First-principles data

formula	symmetry	case	theory	remark	result
HfZrO4	Pc	Pt_{Hf}, polar orthorhombic phase, Hf and Zr in alternate (001) planes, charge +1, spin 1/2, about C1 symmetry, nucleus: O with 1 Pt at 2.03 Å, 2 Zr at 2.13 to 2.28 Å and 1 Hf at 2.47 Å, 3.16 Å from the atom with the most spin	PBEsol on HSE06 geometries	-	isotropic ¹⁷O hyperfine coupling a -6.41 MHz; axial ¹⁷O hyperfine coupling b (A∥ = a + 2b) -9.83 MHz; quadrupole coupling eQVzz/h of ¹⁷O -6.10 MHz; net spin on the atom (in its Voronoi cell) 0.060 electrons
amorphous indium zinc oxide with an atomic In:Zn ratio of 1:1	-	O atom (bonded to 2 In and 2 Zn; 3.23 Å from the defect) at an O vacancy with one H 4.2 Å away (charge +1; as H on metal; the missing O was bonded to 3 In and 1 Zn; the metals nearest to the vacant site are In at 2.0 Å, In at 2.3 Å, In at 2.5 Å, Zn at 2.6 Å and Zn at 2.6 Å)	LAK on r2SCAN geometries	such values missed their lab check; a learned potential made the glass	quadrupole coupling C_Q of ¹⁷O -2.06 MHz
Ni substituting for Al at the Σ3 (112)[1-10] symmetric tilt grain boundary in CsCl-type RhAl	-	one solute atom per 0.87 nm²	DFT (r2SCAN)	not checked against measurements	Rice-Wang change in the work of separation per solute atom (negative if embrittling) (solute left where the cleavage finds it) 0.72 eV; change in the work of separation per area (solute left where the cleavage finds it) 0.13 J/m²; free-surface segregation energy from a substitutional site in bulk RhAl (negative if bound) (solute left where the cleavage finds it) 0.47 eV
hydroxylated monoclinic ZrO2(-111), with 4.5 bridging OH per nm²	-	C atom (bonded to 3 H and C; one of 4 alike) of intact adsorbed Si(OEt)4, coverage 0.75 per nm²	PBEsol ΔSCF on r2SCAN+rVV10 geometries	not checked against measurements; a bond of the surface opens	core-level C 1s binding-energy shift (relative to C bonded to 3 H and C in gaseous Si(OEt)4) -0.51 eV
gaseous GaCl(OEt)	-	name: chloro(ethoxo)gallium	G0W0@ωB97X-D3(BJ)//ωB97X-D3(BJ)	not checked against measurements	binding energy of occupied level 7 (counted from the highest, with levels of like energy grouped) 11.8 eV; binding energy of occupied level 8 (counted from the highest, with levels of like energy grouped) 13.1 eV; binding energy of occupied level 9 (counted from the highest, with levels of like energy grouped) 13.6 eV; binding energy of occupied level 10 (counted from the highest, with levels of like energy grouped) 13.6 eV; binding energy of occupied level 11 (counted from the highest, with levels of like energy grouped) 14.0 eV; binding energy of occupied level 12 (counted from the highest, with levels of like energy grouped) 15.0 eV
amorphous 2:1:1 indium-gallium-zinc oxide	-	In atom (bonded to 6 O; 2.63 Å from the defect) at interstitial H (charge +1; as a hydroxyl; nearest metals Ga at 2.3 Å, In at 2.6 Å, In at 2.8 Å, Ga at 3.1 Å and In at 3.2 Å)	HSE06 on r2SCAN geometries	such values missed their lab check, which had only other elements; a learned potential made the glass; includes a lasting rearrangement of the glass	quadrupole coupling C_Q of ¹¹⁵In 127 MHz
α-cristobalite SiO2(101) with 4.9 F per nm²	-	Sn atom (bonded to 4 N) of intact adsorbed Sn(NMe2)4, coverage 0.61 per nm²	PBEsol ΔSCF on r2SCAN+rVV10 geometries	its lab check passed, but had no case like this; its calibration, in a metal, may not carry over	core-level Sn 3d5/2 binding energy (from the vacuum level of the adsorbate-free surface, calibrated to one measured line) 492.46 eV
V_N–O complex near the Si3N4/polar Al0.25Ga0.75N interface	-	in Al0.25Ga0.75N, 1.4 Å from the metal-polar Al0.25Ga0.75N(0001)/Si3N4 interface (no. 1)	HISS	one site in one model; not checked against measurements	passivation reaction energy (negative if exothermic) exchanging atoms with O2 molecules (Fermi level at mid-gap of Al0.25Ga0.75N) -5.53 eV; passivation reaction energy (negative if exothermic) from H2O, releasing H2 (Fermi level at mid-gap of Al0.25Ga0.75N) -2.77 eV
SiHCl3* → SiHCl2* + Cl* on the Si-terminated NiSi2(111) surface with 1.7 PF3/nm² preadsorbed	-	1.15 nm² of surface per periodic cell	r2SCAN+rVV10//rev-vdW-DF2	the same calculation in rev-vdW-DF2 missed its lab check on clean surfaces' barriers; DFT didn't follow the whole path	activation barrier from the adsorbed reactant 0.57 eV; energy of the transition state relative to the gas-phase reactant 0.14 eV
bare Pd(111) surface	-	surface Pd atom (bonded to 9 Pd, and to O of the adsorbate; 0.1 Å above the adsorbate-free surface's top heavy atom) beside intact adsorbed HCOOH, adsorbed at an areal density of 0.95/nm²	PBEsol ΔSCF on r2SCAN+rVV10 geometries	-	core-level Pd 3d5/2 binding energy (from the Fermi level, calibrated to one measured line) 335.04 eV; core-level Pd 3d5/2 binding-energy shift (relative to the substrate's own line) -0.05 eV
m-HfO2	-	C_{O}-Sn_{Hf} pair, O site type: 3 × Hf at mean 2.08 Å, spin polarization 2 μB at q = 0 and 1 μB at q = -1, metastable minimum used for q = -1	hybrid DFT (HSE06)	one charge is never the lowest (negative U); the spin is unsure	transition level above valence band (0/-1) 3.15 eV; transition level below conduction band (0/-1) 2.57 eV
amorphous indium gallium oxide with an atomic In:Ga ratio of 2:1	-	O atom (neighbours In at 2.10 Å (which has 5 O), In at 2.12 Å (6 O), In at 2.13 Å (5 O), In at 2.56 Å (6 O); 2.59 Å from the defect) at interstitial H (charge -1; as H on metal; nearest metals Ga at 1.5 Å, In at 2.5 Å, Ga at 2.6 Å, Ga at 3.1 Å and In at 3.4 Å)	DFT (r2SCAN)	such values missed their lab check; a learned potential made the glass; usually not the lowest form at this charge; includes a lasting rearrangement of the glass	quadrupole coupling C_Q of ¹⁷O 3.65 MHz; field-gradient asymmetry η 0.11
TiSi2O6 (amorphous)	-	one Ar atom, most stable location in one simulation box, center-to-nearest-atom distance in undisturbed glass: 3.23 Å, shortest contact: Ar···O 3.25 Å	rev-vdW-DF2 on r2SCAN+rVV10 geometries	not checked against measurements; a learned potential made the glass	solution energy (from the free gas, negative if bound) -0.24 eV
alpha-quartz GeO2	P3_121	N_{O}-H_{i} pair, charge 0, C1 symmetry, local vibrational mode: the highest of 3, mainly a stretch of N-H	DFT (r2SCAN)	-	anharmonic fundamental wavenumber (along this mode alone) 3265 cm-1; anharmonic first-overtone wavenumber 6371 cm-1; anharmonic fundamental wavenumber (with D in place of H) 2415 cm-1; anharmonic H/D wavenumber ratio 1.352; anharmonic change of the wavenumber (from the harmonic one) -4.5 %
Bi3SbTe6	R-3m	Ar_{i}, chemically ordered alloy	r2SCAN+rVV10	-	Bader charge of the Ar atom (defect charge 0) -0.11 e
single Sr atom on free-standing monolayer 1H-WS2 with one S of the top layer substituted by O	-	-	r2SCAN+rVV10	not checked against measurements; assumes that the spin changes freely	barrier to pass through the sheet from where it lands (from above) 8.84 eV; barrier to pass through the sheet from where it lands (from below) 8.04 eV
a shorted capacitor of wurtzite Al0.67Sc0.33N (0001) between Pt(111) electrodes	-	8 cation planes thick, ordered alloy with zigzag chains of the rarer cation, fcc Pt strained to fit the film, abrupt single-domain model, with Sc in place of all the outermost cations at its top interface	LDA on r2SCAN+rVV10 geometries	not checked against measurements	energy difference between the polarities (polarized up minus down) -0.55 J/m²
alpha-Al2O3	-	C_{Al}-Zr_{Al} pair, charge -1, spin 1/2, about C1 symmetry, nucleus: O with 3 Al at 1.78 to 1.92 Å and 1 Zr at 2.82 Å, 2.7 Å from the atom with the most spin	r2SCAN on HSE06 geometries	this charge is never the stable one; in a test radical the isotropic part was over 25% off the all-electron value	isotropic ¹⁷O hyperfine coupling a -4.35 MHz; axial ¹⁷O hyperfine coupling b (A∥ = a + 2b) -1.72 MHz
amorphous 1:1:2 indium-gallium-zinc oxide	-	In atom (bonded to 5 O; 3.31 Å from the defect) at an O vacancy (charge +2; the missing O was bonded to 4 In; nearest metals In at 2.3 Å, In at 2.4 Å, In at 2.4 Å, Zn at 2.8 Å and In at 3.3 Å)	HSE06 on r2SCAN geometries	such values missed their lab check, which had only other elements; a learned potential made the glass; includes a lasting rearrangement of the glass	quadrupole coupling C_Q of ¹¹⁵In -176 MHz
bare β-Si3N4(0001)	-	Ti atom (bonded to 4 N, and to N of the surface) of intact adsorbed Ti(NMe2)4, coverage 0.67 per nm²	PBEsol ΔSCF on r2SCAN+rVV10 geometries	its lab check passed, but had no case like this; the surface is metastable, as it has a lower form; its calibration, in a metal, may not carry over; at best metastable, as a reacted form is lower; less sure, as electrons probably drifted into a level that the hole pulls down; less sure for a transition metal in a compound	core-level Ti 2p3/2 binding energy (from the vacuum level of the adsorbate-free surface, calibrated to one measured line) 462.34 eV
crystalline AlSb (F-43m) containing 6.25 Si_Sb impurities per hundred Sb sites (1.1×10²¹ cm⁻³)	-	periodic dopant array, charge state q = 0, cell fixed to the undoped r2SCAN+rVV10 lattice, no SOC	DFT (r2SCAN)	the same calculation in HSE06 missed its lab check	computed change in the band gap (undoped host with as many holes in jellium) 0.034 eV; optical effective mass (undoped host with as many holes in jellium) 0.446 m_e; unscreened plasma energy (undoped host with as many holes in jellium) 1.82 eV
reaction Al(CH3CH(CH2)CH3)2(CH3)* → Al(CH3CH(CH2)CH3)(CH3)* + CH3CH(CH2)CH3* on Al-terminated D023-ZrAl3(110)	-	-	RPBE//rev-vdW-DF2	no saddle, as the path falls straight to the products	energy of the proposed path's top above the adsorbed reactant 0.14 eV; energy of the proposed path's top relative to the gas-phase reactant 0.15 eV
Al(N(CH3)2)3 adsorbed on Al/Ni-terminated NiAl(110) precovered with 21.9 Ni per nm²	-	1.64 nm² of surface per periodic cell	RPBE//rev-vdW-DF2	the same calculation in rev-vdW-DF2 missed its lab check on clean surfaces; may include the slab's own magnetism; the program warned about an electronic state	adsorption energy (negative if bound) -1.52 eV; change in adsorption energy from the clean surface (positive if weaker) -0.77 eV
amorphous MgAl2O4	-	one triplet O2 molecule, at one cell's bottleneck, centred 1.03 Å from the nearest atom of the undisturbed glass, closest contact O to Al 1.90 Å	transition-state theory on r2SCAN+rVV10	not checked against measurements; a learned potential made the glass; bonds of the glass change; the search can miss sites where the gas takes an electron or reacts; for the intact gas, which may also react with the glass; the gas reacts beyond the saddle; the barrier is only a lower bound for its path; the gas is partly an ion, which semilocal DFT favours; some of the gas's spin passes to the glass; a lower path may be missing; uncertain by an order of magnitude or more; a real film may be far more permeable	log10 of the permeability in mol/(m s Pa) (that cell's, dilute gas, 25 °C) -69.3; log10 of the permeability in mol/(m s Pa) (that cell's, dilute gas, 200 °C) -49.6; log10 of the permeability in mol/(m s Pa) (that cell's, dilute gas, 400 °C) -39.6
zinc-blende CdTe	F-43m	Mo on Cd's site, net spin 2 μB at charge +2 and 3 μB at charge +1	DD-r2SCAN	such barriers missed their lab check, and real ones can be far lower	Marcus capture barrier (electron capture at charge +2) 0.57 eV; Marcus capture barrier (hole capture at charge +1) 0.02 eV
Pd in place of one Cu atom in the top plane of the Cu(100) surface	-	-	rev-vdW-DF2	this method missed its lab check on pure metals	substitution energy (Pd taken from solid Pd, Cu returned to solid Cu) -0.37 eV; segregation energy (from the like site 5.4 Å deep, negative if this site is favored) 0.03 eV
perovskite SrZrO3 with 4 Zr replaced by Sn in a supercell of 8 formula units	-	one SQS supercell relaxed to zero stress, P-1 symmetry	HSE06 on r2SCAN+rVV10 geometries	not checked against measurements	computed band gap 5.03 eV
fragmentation of adsorbed SiH3CH3 into adsorbed SiH2CH3 and one hydrogen adatom on the Si-terminated (111) face of C54 TiSi2 precovered with titanium at an areal density of 17.6 atoms/nm²	-	1.36 nm² of surface per periodic cell	rev-vdW-DF2	the program warned about an electronic state	Si-H distance in the transition state (breaking bond) 2.35 Å; magnitude of the transition state's imaginary frequency (rigid slab) 73 cm-1; net Bader charge on the adsorbate in the transition state -1.50 e; zero-point correction to the forward barrier -0.04 eV
gas-phase reaction CH3C(O)OH + SiCl(OSiH3)3 → HCl + Si(OSiH3)3(OC(O)(CH3))	-	second reactant: a molecular model of a chloride; surface modeled: silica	transition-state theory with Eckart tunneling on ωB97M-V//ωB97X-D3(BJ)	not checked against measurements	log10 of the reaction probability per collision (100 °C, high-pressure limit) -16.5; log10 of the reaction probability per collision (200 °C, high-pressure limit) -14.5; log10 of the reaction probability per collision (300 °C, high-pressure limit) -13.1; log10 of the reaction probability per collision (400 °C, high-pressure limit) -12.1
a-Al2O3/a-InGaZnO4 stack	-	O atom (bonded to 1 Ga at 1.81 Å, 1 In at 2.06 Å and 1 Zn at 2.08 Å; 4.4 Å from the defect's centre; 4.9 Å into the amorphous InGaZnO4 from the interface) at a Ga vacancy with added 2 H (charge +1; 2.0 Å into the amorphous InGaZnO4 from the interface) in a stack	HSE06 ΔSCF	atoms' shifts narrowly missed their lab check; one small model of the interface; includes a wider rearrangement of the stack	core-level O 1s binding-energy shift (relative to the mean line inside the amorphous InGaZnO4 without the defect) -0.25 eV
amorphous indium zinc oxide with an atomic In:Zn ratio of 5:1	-	O atom (bonded to 1 In and 3 Zn; 2.81 Å from the defect) at interstitial H (charge -1; as a hydroxyl; nearest metals Zn at 2.5 Å, Zn at 2.7 Å, In at 2.8 Å, In at 2.8 Å and In at 2.9 Å)	LAK on r2SCAN geometries	such values missed their lab check; a learned potential made the glass; it may ionize in a larger cell; metals trap two of the electrons, and in HSE06 such forms are almost never as stable as charge +1; the sign means little, as η is near 1	quadrupole coupling C_Q of ¹⁷O -1.77 MHz
Pt2Si	I4/mmm	isolated [110] nanowire with a diameter of 0.46 nm, made, modeled as a periodic Pt4Si2 cell of 6 atoms	DFT (r2SCAN)	partly reconstructed from the ideal cut; another spin state competes	density of states at the Fermi level 0.430 states/(eV atom)